Calculations on a (001) slab of PdSb2 in Pa-3, no. 205 (12.9 Å thin film) with vdW-DF-C09 yield a work function of 4.50 eV.